r2SCAN+rVV10 run on InSb-IV in Cmcm finished: mean phonon frequency (In) = 81 cm-1, mean phonon frequency (Sb) = 92 cm-1
HSE06+SOC run on In2Mg3Se6 in R3, hole carriers finished: highest power factor over relaxation time (300 K) = 6.5 ×10¹⁰ W/(m K² s), highest power factor over relaxation time (600 K) = 15 ×10¹⁰ W/(m K² s), highest power factor over relaxation time (900 K) = 20 ×10¹⁰ W/(m K² s)
r²SCAN run on ordered Ba0.5Ca0.5Ga2O4 in Imm2 finished: highest phonon frequency = 807 cm-1, highest longitudinal phonon frequency at gamma = 807 cm-1, mean phonon frequency = 348 cm-1, Debye temperature of the mean phonon frequency = 667 K, widest phonon gap = 29 cm-1, zero point energy = 64.6 meV/atom
r2SCAN+SOC run on RhSbP in P21/c, electrons (remark: The undoped crystal's own electrons and holes change the coefficient by 10 μV/K or more up to 10¹⁹ per cm³ at 600 K and up to 10²⁰ at 900 K, and the second set's often at heavier doping and lower temperature too. Those values, of which some even have their sign reversed, hang on the gap, and on giving electrons and holes the same relaxation time. r2SCAN usually makes a gap too narrow. HSE06 gives these bands a gap of 0.71 eV) finished: Seebeck coefficient at 600 K (doping 1e+18 per cm³) = -134 μV/K, Seebeck coefficient at 600 K (doping 1e+19 per cm³) = -483 μV/K, Seebeck coefficient at 600 K (doping 1e+20 per cm³) = -311 μV/K, Seebeck coefficient at 600 K (doping 1e+21 per cm³) = -147 μV/K
r²SCAN run on ZrCu4Ag in F-43m finished: electron phonon coupling lambda = 0.48, three lowest branches share of lambda = 23 %, superconducting temperature = 1.0 K, superconducting temperature anisotropic = 1.1 K, superconducting temperature by McMillan's formula = 1.1 K, superconducting temperature by Allen and Dynes formula = 1.2 K
r2SCAN+SOC run on ordered CdSe0.5S0.5 in P-4m2 finished: undoped conductivity over relaxation time (a, 900 K) = 0.0036 ×10¹⁸ per Ω m s, undoped conductivity over relaxation time (c, 900 K) = 0.0036 ×10¹⁸ per Ω m s
r2SCAN+SOC run on PbCs4Cl6 in R-3c, n-type carriers (remark: The electrons are so heavy that they may hop rather than move in bands, which the calculation assumes) finished: Seebeck coefficient at 600 K (doping 1e+18 per cm³) = -720 μV/K, Seebeck coefficient at 600 K (doping 1e+19 per cm³) = -521 μV/K, Seebeck coefficient at 600 K (doping 1e+20 per cm³) = -322 μV/K, Seebeck coefficient at 600 K (doping 1e+21 per cm³) = -110 μV/K
r²SCAN run on Ga4BaSb2O12 in I4/m finished: vibrational free energy (50 K) = 71 meV/atom, vibrational free energy (100 K) = 69 meV/atom, vibrational free energy (200 K) = 61 meV/atom, vibrational free energy (298 K) = 46 meV/atom, vibrational free energy (600 K) = -36 meV/atom, vibrational free energy (1000 K) = -199 meV/atom
HSE06+SOC run on C12H12F4O8Zn in P-1, n-type carriers finished: Seebeck coefficient at 600 K (doping 1e+18 per cm³) = -707 μV/K, Seebeck coefficient at 600 K (doping 1e+19 per cm³) = -508 μV/K, Seebeck coefficient at 600 K (doping 1e+20 per cm³) = -309 μV/K, Seebeck coefficient at 600 K (doping 1e+21 per cm³) = -101 μV/K
r²SCAN run on ordered Sr0.5Ca0.5F2 in R-3m, 300 K finished: cubic forces at classical thermal displacements percent of harmonic = 21, four phonon percent of heat carrying phonons scattering = 9, tunnelling percent of conductivity = 7
r²SCAN run on Li8SiO6 in P63cm finished: strongest infrared line = 500 cm-1, strongest infrared line's intensity = 1770 km/mol, total infrared intensity = 7264 km/mol, highest polar longitudinal frequency = 991 cm-1
r2SCAN+rVV10 run on ordered Ba0.75Sr0.25Te in Cmmm finished: isochoric specific heat at 298 K = 0.195 J/(g K)
r2SCAN+U run on MnTiP2O8 in P21/m, 600 K finished: frequency below which heat is carried (50%) = 63 cm-1, frequency below which heat is carried (90%) = 271 cm-1
r2SCAN and HSE06 run on Nb2CuBa3O9 in C2/m finished: highest polar longitudinal frequency = 789 cm-1
r²SCAN run on GaTaO4 in Pna21, at 300 K finished: frequency below which heat is carried in 100 nm grains (50%) = 77 cm-1, frequency below which heat is carried in 100 nm grains (90%) = 312 cm-1
r²SCAN run on natisite-type TiNa2GeO5 (remark: without LO-TO splitting) finished: highest zone-center phonon = 868 cm⁻¹
r²SCAN run on Nb3Sb2Te5 in I-43m, 600 K finished: frequency below which heat is carried (50%) = 49 cm-1, frequency below which heat is carried (90%) = 100 cm-1
r2SCAN+SOC run on InCuS2 in R3m (remark: The undoped crystal's own electrons and holes change the coefficient by 10 μV/K or more up to 10²⁰ per cm³ at 300 K, up to 10²⁰ at 600 K and up to 10²¹ at 900 K, and the second set's often at heavier doping and lower temperature too. Those values, of which some even have their sign reversed, hang on the overlap, and on giving electrons and holes the same relaxation time. r2SCAN can close a real gap. HSE06 gives these bands a gap of 0.02 eV) finished: undoped Seebeck coefficient (300 K) = -32 μV/K, undoped Seebeck coefficient (600 K) = -18 μV/K, undoped Seebeck coefficient (900 K) = -13 μV/K
r²SCAN run on Eu2RbF8 in C2/m finished: mean phonon frequency = 217 cm-1, Debye temperature of the mean phonon frequency = 416 K, widest phonon gap = 0 cm-1, zero point energy = 40.4 meV/atom, isochoric specific heat at 298 K = 0.455 J/(g K)
r²SCAN run on Li2(BH4)(NH2) in R-3 finished: highest phonon frequency = 3492 cm-1, mean phonon frequency = 1016 cm-1, Debye temperature of the mean phonon frequency = 1949 K, widest phonon gap = 965 cm-1, zero point energy = 188.9 meV/atom, isochoric specific heat at 298 K = 2.70 J/(g K)
r2SCAN+SOC run on beta-CdP2 finished: undoped Seebeck coefficient (900 K) = -266 μV/K
r2SCAN+U run on Co2SrO4 in P21/m, 600 K finished: median speed (heat carriers along the best direction) = 3.2 km/s, median lifetime (heat carriers along the best direction) = 3.4 ps
r2SCAN+SOC run on ordered Ga0.5Al0.5Te in P-6m2, n-type carriers (remark: The undoped crystal's own electrons and holes change the coefficient by 10 μV/K or more up to 10¹⁸ per cm³ at 900 K, and the second set's often at heavier doping and lower temperature too. Those values hang on the gap, and on giving electrons and holes the same relaxation time. r2SCAN usually makes a gap too narrow. HSE06 gives these bands a gap of 1.10 eV) finished: Seebeck coefficient at 600 K (doping 1e+18 per cm³) = -578 μV/K, Seebeck coefficient at 600 K (doping 1e+19 per cm³) = -382 μV/K, Seebeck coefficient at 600 K (doping 1e+20 per cm³) = -188 μV/K, Seebeck coefficient at 600 K (doping 1e+21 per cm³) = -60 μV/K
r2SCAN+U+rVV10 and HSE06 run on Ni(OH)2 in P-3m1 finished: highest polar longitudinal frequency = 3798 cm-1
r²SCAN run on TaScSr2O6 in C2/m finished: strongest infrared line = 235 cm-1, strongest infrared line's intensity = 2401 km/mol, total infrared intensity = 12633 km/mol, highest polar longitudinal frequency = 749 cm-1
r²SCAN run on Gd2O2Te in I4/mmm finished: vibrational free energy (50 K) = 43 meV/atom, vibrational free energy (100 K) = 39 meV/atom, vibrational free energy (200 K) = 21 meV/atom, vibrational free energy (298 K) = -7 meV/atom, vibrational free energy (600 K) = -130 meV/atom, vibrational free energy (1000 K) = -353 meV/atom
r2SCAN+U run on ZnCrRhO4 in Imma, at 600 K finished: cubic forces at classical thermal displacements percent of harmonic = 21, four phonon percent of heat carrying phonons scattering = 9, tunnelling percent of conductivity = 2
r²SCAN run on CuNiMg4La2 in Amm2 finished: plasma energy = 3.0 eV, root mean square Fermi speed = 0.40 ×10⁶ m/s, states of both spins at Fermi level = 0.48 per eV per atom, electron phonon coupling lambda = 0.33, transport electron phonon coupling = 0.34, phonon energy below which half of the transport coupling lies = 10 meV
r²SCAN run on Ba2Ag(PO4)2 in C2/m, at 600 K finished: lattice thermal conductivity = 1.5 W/(m K), isotopically pure lattice thermal conductivity = 1.5 W/(m K), lattice thermal conductivity in 100 nm grains = 1.3 W/(m K), lattice thermal diffusivity = 0.70 mm²/s, isochoric heat capacity = 2.21 MJ/(m³ K), heat capacity weighted anharmonic linewidth percent of frequency = 5.5
r²SCAN run on pyrochlore Cd2Sb2O7 finished: mean phonon frequency (Cd) = 115 cm-1, mean phonon frequency (Sb) = 250 cm-1, mean phonon frequency (O) = 450 cm-1
r2SCAN+rVV10 run on HgLiPO4 in P-421m finished: mean on site force constant (Li) = 78 N/m, mean on site force constant (Hg) = 184 N/m, mean on site force constant (P) = 968 N/m, mean on site force constant (O) = 326 N/m
r²SCAN run on NbBO4 in I41/amd finished: highest polar longitudinal frequency = 1143 cm-1